Simulation summary

r2SCAN run on an extra Y atom in amorphous silicon oxycarbide with 9% C and no H, charge +1, mean over cells' lowest sites (remark: this method missed its lab check; the glass is a bond-switching model) finished: separation of the yttrium atom from its closest neighbor = 2.12 Å